DFT results

HfSnO4 (P21/m), ordered P21/m structure with 60% unlike-atom pairs; LAK (remark: doubtful: it includes the strain energy of another functional's geometry); ΔE relative to the P21/m ordered structure (40% unlike pairs): 2.188 meV atom⁻¹